According to PBE0-D3(BJ)//ωB97X-D3(BJ), the bimolecular gas-phase exchange SiHCl₃ + Zn(C₂H₅)₂ → SiHCl₂CH₂CH₃ + Zn(C₂H₅)Cl (remark: not checked against measurements) has an activation enthalpy at 298 K (from separated reactants, singlet path) of 59.0 kJ/mol.
At the rev-vdW-DF2 level, the reaction SiIN(C(CH3)(NCH3))(CH3)* → Me-amd* + SiI* on Ni/Si-terminated NiSi(111) (Me-amd: N,N'-dimethylacetamidinate) (remark: not checked against measurements) shows a reaction energy (each species adsorbed separately) of -0.85 eV.
According to ωB97M-V//ωB97X-D3(BJ), the B + SH⁻ dissociation channel of gaseous B(SH)⁻ (remark: not checked against measurements) has a dissociation energy at 0 K of 2.29 eV.
According to PBE0-D3(BJ)//ωB97X-D3(BJ), the MoF₅⁻ + NH₂⁺ ion-pair channel of gas-phase MoF₅(NH₂) under electron impact (remark: not checked against measurements) has a thermochemical threshold energy at 0 K of 10.04 eV.
At the r²SCAN level, O interstitial in low-density amorphous InGaZnO₄ (5.24 g/cm³) (site with a peroxide configuration at q = 0, O–Ga and O–Zn bonds of 1.89 and 2.11 Å on one O and 1.93 and 2.18 Å on the other, respectively) (remark: a learned potential made the glass; not checked against measurements, and a related check on crystals missed; a single hole may be bound too weakly; one site in one model; a lower form of another sort isn't counted) shows a transition level below conduction band (0/-1) of 0.43 eV and a transition level above valence band (0/-1) of 0.92 eV.
At the harmonic transition-state theory on rev-vdW-DF2 level, the reaction Si2Cl6* → 2 SiCl3* on Ni-terminated δ-Ni2Si(100) (axes b < a < c) (remark: this method missed its lab check on barriers; only an estimate, as no saddle converged) shows a log10 of the forward rate constant in s⁻¹ (200 °C) of 9.7, a log10 of the forward rate constant in s⁻¹ (300 °C) of 10.3, a log10 of the forward rate constant in s⁻¹ (400 °C) of 10.7, a log10 of the backward rate constant in s⁻¹ (300 °C, per site at unit coverages) of -8.2 and a log10 of the reaction probability per collision from the gas (300 °C) of 0.0.
According to HISS, the N_O defect in a-In-Ga-Zn-O with a cation ratio of In:Ga:Zn = 1:2:1 (at the oxygen position bound to zinc at 1.93, 1.94 and 2.01 Å and to gallium at 2.02 Å before defect formation) (remark: a learned potential made the glass; not checked against measurements, and a related check on crystals missed; one site in one model) has a reaction energy of filling the O vacancy (negative if favourable) (from ½N2, charge 0 when empty and -1 when filled, Fermi level at the conduction band minimum) of -0.14 eV and a reaction energy of filling the O vacancy (negative if favourable) (from ½N2, charge +2 when empty and -1 when filled, Fermi level at the conduction band minimum) of -0.42 eV.
At the rev-vdW-DF2 level, the reaction of MoO₂I₂ gas with 3 CH₃CH(CH₃)OH gas to form solid molybdenum, 3 CH₃C(CH₃)O(g), 2 H₂O(g) and 2 HI(g) (remark: this method missed its lab check, putting depositions too far uphill) shows an electronic reaction energy of 2.78 eV, a reaction free energy with each gas at 1 bar (200 °C) of 0.11 eV, a reaction free energy with each gas at 1 bar (300 °C) of -0.36 eV and a reaction free energy with each gas at 1 bar (400 °C) of -0.82 eV.
According to rev-vdW-DF2, an ordered monolayer of the alkene C20H40 (Ge-H* + R-CH=CH2 → Ge-CH2CH2R*, R = octadecyl) on H/Ge(100)-(2×1) (1 H on each dimer atom) (grafting density 3.13 molecules/nm², 1 per simulation cell) (remark: this kind of calculation missed its lab check; such changes were mostly too negative) has a change in work function on coating (the step in the vacuum level, with no band bending) of -0.68 eV.
At the r2SCAN+rVV10 level, wurtzite GaN with Mg on 16.7% of the cation sites and Hf on 16.7% of the cation sites ((0001) film at -2% biaxial strain, one quasi-random Ga32Mg8Hf8N48 cell, single domain) shows a clamped-ion piezoelectric constant e33 of -0.88 C/m², an internal-strain part of the piezoelectric constant e33 of 1.95 C/m² and a clamped-ion elastic constant C33 of 419 GPa.
At the r2SCAN+rVV10 level, a polar Pca2_1 Hf₀.₅Zr₀.₅O₂(001) slab between the (110) faces of two molybdenum electrodes shorted together (8 cation planes thick, ordered alloy, bcc Mo strained to fit the film, abrupt single-domain model, polarization counted from cubic fluorite, with 1/2 O removed and 1/2 N added for each outermost cation at its top interface, polarized away from the top interface, at the interface that the polarization points away from) (remark: not checked against measurements) shows a greatest height of the film's O beyond its outermost cations of 1.53 Å.
According to PBE0-D3(BJ)/SMD//B3LYP-D4, the aqueous cleavage of the Si-O bond of Si(NH2)2(OH)-OSiH3 (a cluster model of silicon oxynitride) by H3PO4 (3 further explicit waters, etchant at 1 mol/L, associative path) (remark: this method missed its lab check; probably overstates the barrier, as another protonated group would leave first; a lower path may exist) has a Gibbs energy barrier at 25 °C (largest rise from the reactants or any minimum reached first) of 76.5 kJ/mol and a log10 of the Eyring rate per bond in s⁻¹ (25 °C, 1 mol/L of etchant) of -0.6.
According to PW6B95-D3(BJ)//ωB97X-D3(BJ), the product complex of the gas-phase ligand exchange Pt(acac)2 + AlH3 → PtH(acac) + AlH2(acac) (singlet; acac: acetylacetonate) (remark: not checked against measurements) has an enthalpy at 298 K relative to the separated reactants of -193.0 kJ/mol.
At the HSE06 on r2SCAN geometries level, a Ga atom (neighbours O at 1.80, 1.90 and 1.95 Å; nearest metal Ga at 2.87 Å; 4.85 Å from the defect) with the most spin in its sphere at an O vacancy holding one H (charge 0; as H on metal; the missing O was bonded to 2 Ga and 1 Zn; nearest metals Zn at 1.6 Å, Ga at 1.9 Å, Ga at 2.2 Å, Zn at 3.3 Å and Zn at 3.6 Å) in amorphous Ga-Zn oxide (Ga:Zn = 2:1) (remark: a learned potential made the glass; this form is never the stable one in HSE06) shows a net s spin on the atom (in its PAW sphere) of 0.074 electrons, a net p spin on the atom (in its PAW sphere) of 0.096 electrons and a net d spin on the atom (in its PAW sphere) of 0.017 electrons.
At the LC-ωPBE-D3(BJ)/SMD//B3LYP-D4 level, H₃PO₄-mediated Si–N bond scission in the SiCN model cluster Si(OH)₃-NHSi(CH₃)₃ in water (associative pathway, 3 additional explicit waters, etchant concentration 1 mol/L) (remark: this method missed its lab check; ωB97M-V's Si-N barriers are far below those from measured etch rates) shows a Gibbs energy barrier at 25 °C (largest rise from the reactants or any minimum reached first) of 24.3 kJ/mol and a log10 of the Eyring rate per bond in s⁻¹ (25 °C, 1 mol/L of etchant) of 8.5.
At the HSE06-D3(BJ)//r2SCAN+rVV10 level, the reaction GaCl3(g) → GaCl2* + Cl* (dissociative adsorption; GaCl2 goes to the Ga atom and Cl to the As atom) at a threefold atom at the trench's edge and the dimer atom that it bears (bare Ga and bare As) on clean GaAs(001) β2(2×4) (2.55 nm² supercell) (remark: r2SCAN+rVV10 missed its lab check on barriers; one fragment hasn't reached its own site) shows an activation barrier (from the adsorbed state) of 1.87 eV and a transition-state energy (relative to the separated reactants) of 0.01 eV.
At the rev-vdW-DF2 level, surface-bound SiF on the (211) facet of iridium (supercell area of 1.09 nm²) shows a work function (5.5 per nm²) of 6.22 eV, a mean Bader charge per adsorbate (5.5 per nm²) of 0.90 e, a work function (7.3 per nm²) of 6.14 eV, a mean Bader charge per adsorbate (7.3 per nm²) of 0.94 e, a work function (9.1 per nm²) of 6.30 eV and a mean Bader charge per adsorbate (9.1 per nm²) of 0.94 e.
According to HSE06 (relaxed in HSE06), interstitial O in amorphous In-Ga-Zn oxide (In:Ga:Zn = 3:2:1) (at a site where it rests at charge 0 as a peroxide ion, with O bonded to In at 2.13 Å, and O bonded to In at 2.26 Å, In at 2.36 Å, In at 2.37 Å) (remark: a learned potential made the glass; not checked against measurements, and a related check on crystals missed; one site in one model) has a transition level below conduction band (0/-1) of -0.09 eV, a transition level below conduction band (-1/-2) of 1.38 eV, a transition level above valence band (0/-2) of 1.85 eV, a transition level above valence band (0/-1) of 2.59 eV and a transition level above valence band (-1/-2) of 1.12 eV.
According to DD-PBE0, the Cl_O defect in a-In-Ga-Zn-O with a cation ratio of In:Ga:Zn = 1:3:6 (O position with first-shell Ga at 1.82, 1.83 Å and Zn at 1.98 Å in the undefected host, EF at the CB minimum, (1/2)Cl₂ and (1/2)O₂ as energy references) (remark: a learned potential made the glass; not checked against measurements; one site in one model; the ion has left its site, so it's more like an interstitial near a neutral vacancy) has a formation energy (charge -1) of 2.50 eV.
At the HISS level, a Cr_In center in bixbyite indium oxide in Ia3̄, #206 (6-fold O-coordinated In site, mean distance 2.18 Å, total magnetic moment 2 μB for q = +1 and 3 μB for q = 0, metastable configuration for q = +1) (remark: the host also self-traps holes; such barriers missed their lab check, and real ones can be far lower) shows a Marcus capture barrier (hole capture at charge 0) of 0.00 eV.
According to r2SCAN + spin-orbit coupling + Boltzmann transport with a constant mean free path, orthorhombic AuGa in Pnma, #62 (geometry optimized at the r²SCAN level, axis convention b < a < c) (remark: the same calculation in r2SCAN missed its lab check; so anisotropic that a polycrystal's value can lie far from the mean) has an apparent carrier density from the size of the mean Hall coefficient at 295 K of 17.7 ×10²² cm⁻³ and a Hall mobility at 295 K per nm of mean free path of 0.258 cm²/(V s).
At the B2GP-PLYP-D3(BJ)//ωB97X-D3(BJ) level, gaseous Ti(SH) (name: (sulfanyl)titanium) (remark: not checked against measurements) shows an adiabatic ionization energy of 6.63 eV, a vertical electron affinity of 1.00 eV, an adiabatic electron affinity of 1.06 eV and an anion vertical detachment energy of 1.09 eV.
At the PBE0-D3(BJ)/SMD//B3LYP-D4 level, SiO₂ etching in water (cluster SiF₃-OSi(OH)₃, Si-O bond broken by 2 HF) (3 additional explicit water molecules, 1 M preassociated etchant, associative pathway) (remark: this method missed its lab check) shows a Gibbs energy barrier at 25 °C (largest rise from the reactants or any minimum reached first) of 40.8 kJ/mol and a log10 of the Eyring rate per bond in s⁻¹ (25 °C, 1 mol/L of preassociated etchant) of 5.6.
According to r2SCAN+rVV10, the band of the Al-O stretch of O bonded to two Al and Hf (mixed with the skeletal bend at Al bonded to six O; one mode per cell) at the reacting site after the step HfCl4 → HfCl3* + Cl* on pristine (0001) facet of alpha-Al₂O₃ (1.4 nm² surface cell) (remark: the product may have lower forms) has a mean length of the stretching bonds of 1.784 Å and a Cartesian force constant between the bond's two atoms (along the bond) of 12.7 eV/Å².
At the ωB97X-D3(BJ) level, the gas-phase addition pathway from OsO₄ + SiH₄ to OsH(O)₃(SiH₃O) (remark: a species has a lower, rearranged form) shows a reaction entropy at 298 K and 1 bar of -109.9 J/(mol K) and a zero-point contribution to the reaction enthalpy of 10.1 kJ/mol.
According to PBEsol ΔSCF on r2SCAN+rVV10 geometries, a C atom (in C2HF3O2; bonded to 3 F and C) of reacted CF3COOH (inserted into a surface Si-Si bond) on Cl/Si(100)-(2×1) (1 ML, one Cl per dimer atom) (adsorption density 0.85 nm⁻²) (remark: other products may be lower; less sure, as electrons probably drifted into a level that the hole pulls down) has a core-level C 1s binding energy (from the vacuum level of the adsorbate-free surface, calibrated to one measured line) of 297.16 eV.
At the rev-vdW-DF2 level, S interstitial within a freestanding 1T-HfS₂ monolayer (remark: the same atoms are lower as another defect; depends on the cell's size; not checked against measurements) shows a binding energy of the free neutral atom to the sheet (positive if bound) of -0.40 eV.
According to LAK + Boltzmann transport with a constant mean free path, rhombohedral La₂Ir₇ in R3̄m, #166 (structure optimized with r2SCAN) (remark: the same calculation in r2SCAN missed its lab check) has an ordinary weak-field Hall coefficient at 295 K (negative if electron-like) (field along a) of 2.05 ×10⁻¹⁰ m³/C, an ordinary weak-field Hall coefficient at 295 K (negative if electron-like) (field along c) of 2.24 ×10⁻¹⁰ m³/C and an ordinary weak-field Hall coefficient at 295 K (negative if electron-like) (averaged over directions) of 2.11 ×10⁻¹⁰ m³/C.
At the HSE06-D3(BJ)//r2SCAN+rVV10 level, the reaction O-H* + Sn(NMe2)4 → O-Sn(NMe2)3* + HNMe2 (first ligand exchange) on hydroxylated HfO₂ (monoclinic) (001), 7.6 bridging OH/nm^2 (1.06 nm² supercell) (remark: r2SCAN+rVV10 missed its lab check on barriers; a barrierless path may exist) shows an overall barrier (largest rise from any state to a later one, desorption included) of 0.58 eV.
At the r2SCAN+rVV10 with HSE06 band edges level, a Znᵢ center in 2H-tungsten diselenide (atoms exchanged with reservoirs of the pure elements) (remark: a lower state may be missing; not checked against measurements) shows a formation energy with Fermi level in mid gap of 2.05 eV and a most stable charge with Fermi level in mid gap of 1 e.
At the r2SCAN-D4//ωB97X-D3(BJ) level, the MnH(CO)₃⁻ + CO⁺ ion-pair channel of gas-phase MnH(CO)₄ under electron impact (remark: not checked against measurements; the double hybrid and the other functionals disagree) shows a thermochemical threshold energy at 0 K of 13.75 eV.
According to LC-ωPBE-D3(BJ)/SMD//B3LYP-D4 with no outer waters, the ligand-exchange equilibrium [TaO(OH)₄(H₂O)]⁻ + C₂H₄O₂ ⇌ [Ta(C₂H₃O₂)(OH)₅]⁻ + H₂O in water (ligand, in any protonation state: acetate) (remark: not checked against measurements, and ωB97M-V/SMD's mean absolute error on binding constants is 8.1 log units) has a log10 of the equilibrium constant at 25 °C of 4.6.